{"compound": "Si2BP", "space_group": "I-42d, No. 122", "method": "evGW0", "theoretical electronic band gap [eV]": 1.12}
{"compound": "SnGa4Sb2Se", "space_group": "I-42m, No. 121", "method": "HSE06 hybrid DFT", "theoretical smallest direct band-gap energy E_g,dir [eV]": 0.67}
{"compound": "ordered HgSn0.5Ge0.5As2(213) surface", "space_group": "I-4, No. 82", "method": "r²SCAN+rVV10", "E_surf [J m-2]": 0.65}
{"compound": "Sn4TiO10", "space_group": "P-1, No. 2", "method": "r²SCAN+rVV10", "compression modulus [GPa]": 218}
{"compound": "GaLiO2", "space_group": "Pna21, No. 33", "method": "r²SCAN+rVV10", "theoretical electronic band gap [eV]": 3.94, "experiment": "band gap 5.6 eV (orthorhombic)"}
{"compound": "GaTlSe2", "space_group": "I4/mcm, No. 140", "method": "r2SCAN meta-GGA", "calculated density [g/cm3]": 6.72, "energy relative to competing phases [meV atom⁻¹]": 11, "cohesive energy (E_coh) [eV/atom]": 3.18, "experiment": "density 6.72 g/cm³ (TlSe type, high-pressure form II, directly measured density)"}
{"compound": "AuLi3O3", "space_group": "P42/mnm, No. 136", "method": "DD-RSH-CAM with spin-orbit coupling", "theoretical electronic band gap [eV]": 5.33}
{"compound": "Sc3SbSe2", "space_group": "C2/c, No. 15", "method": "r2SCAN meta-GGA", "mean interband contribution to Im ε between 800 and 2500 nm": 6.0, "mean absorption cross section per unit volume of a small sphere in water at wavelengths from 700 to 1350 nm [μm² per μm³]": 17.7, "mean absorption cross section per unit volume of a small sphere in water at wavelengths from 400 to 700 nm [μm² per μm³]": 15.4}
{"compound": "HgCuAgGeSe4", "space_group": "I-4, No. 82", "system": "temperature: 300", "method": "r²SCAN+rVV10", "remark": "without scattering by electrons", "lattice contribution to the thermal conductivity at 300 K, maximized over direction (Boltzmann equation, r2SCAN functional) [W/(m K)]": 0.45, "κ_L (avg., isotopically pure, 300 K, r2SCAN-BTE) [W/(m K)]": 0.42, "lattice thermal conductivity κ_a at 300 K from r2SCAN BTE calculations [W/(m K)]": 0.45, "κ_L along b at 300 K (r2SCAN, phonon BTE) [W/(m K)]": 0.45, "c-axis lattice thermal conductivity at 300 K from the Boltzmann transport equation with r2SCAN [W/(m K)]": 0.35}
{"compound": "NbTiLaKO6", "space_group": "F-43m, No. 216", "method": "r2SCAN meta-GGA", "calculated density [g/cm3]": 5.53, "energy relative to competing phases [meV atom⁻¹]": 40, "cohesive energy (E_coh) [eV/atom]": 6.45, "density of states at the Fermi level [per eV per atom]": 0.22}
{"compound": "KAg3In2", "space_group": "Cmcm", "method": "DFT (PBEsol)", "line resistivity at 8 nm linewidth and 300 K (square cross-section) [μΩ·cm]": 36.0}
{"compound": "Zn2PtTi", "space_group": "Fm-3m, No. 225", "method": "DFT (PBEsol)", "calculated density [g/cm3]": 11.03, "energy relative to competing phases [meV atom⁻¹]": 61, "density of states at the Fermi level [per eV per atom]": 0.61}
{"compound": "defect chalcopyrite Ga2ZnS4", "method": "derived from first-order quasi-harmonic phonons in HSE06 (with r²SCAN's k-mesh correction)", "HSE06 thermoelastic relaxation strength Δ at 300 K [parts per thousand]": 4.50}
{"compound": "ordered Ga0.5Al0.5N", "space_group": "P3m1, No. 156", "method": "G0W0 with spin-orbit coupling", "theoretical electronic band gap [eV]": 4.74}
{"compound": "CuCNTe", "space_group": "R3m, No. 160", "method": "HSE06 hybrid DFT", "mean atomic volume [Å³ per atom]": 24.2}
{"compound": "In2AgSbTe2", "space_group": "I-4m2, No. 119", "method": "HSE06+D3", "net magnetization [μ_B/atom]": 0.00}